Calculated properties

When τ-manganese aluminum is calculated with hybrid DFT (HSE06) (remark: doubtful), the mean atomic volume is 15.2 Å³ per atom.
We ran DFT (r2SCAN) on Sc₃LaS₄ (Pm-3m, #221) (ε_biax = +1.5% in the (001) plane, all other strains zero) and found that its min. optical phonon freq. at Γ (imag. as negative) is 90.92 1/cm.
When AuPdTi₄ (Cmmm, #65) is calculated with DFT (r2SCAN), the computed E_g is 0.00 eV.
We ran SG4 on TaZrSi (I4/mmm, #139) and found that its average DOS within approximately ±0.2 eV of the Fermi level is 0.499 states/eV per atom, its shear modulus (VRH average) is 67.16 GPa, its isotropic Young's modulus in the Voigt–Reuss–Hill (VRH) scheme is 177.5 GPa, its C11 is 213.3 GPa, its C12 is 191.2 GPa and its C13 is 84.83 GPa.
When Zn₃PbSe₂Te₂ (Amm2, #38) is calculated with PET-MAD-S 1.6 (machine-learned potential), the formation energy from the elements is -0.59 eV/atom.
We ran DFT (r2SCAN) on B₅P₂AsBi₂ (C2, #5) and found that its mean interatomic distance between bismuth and its 4 nearest neighbouring atoms is 2.336 Å.
We ran DFT (r2SCAN) on MgTiIrAl (F-43m) (+0.8% biaxial strain in the (001) plane) and found that its computed E_g is 1.09 eV.
We ran optB88-vdW on AlAsSiSe (P3m1) (+1% uniaxial strain along [11-20]) and found that its min. optical phonon freq. at Γ (imag. as negative) is 67.20 1/cm.
We ran BLYP on BaSrCdF6 (Imm2) and found that its mean atomic volume is 17.4 Å³ per atom.
We ran HSEsol on Ga₃AuPt₂Mg₃ (P-62m, #189) and found that its computed E_g is 0.00 eV.
When AuAg (Fd-3m) is calculated with DFT (PBEsol) (remark: doubtful), the average DOS within approximately ±0.2 eV of the Fermi level is 0.306 states/eV per atom.
We ran hybrid DFT (HSE06) on GaCuBaSi₂ (I-4m2, #119) and found that its mean atomic volume is 19.9 Å³ per atom.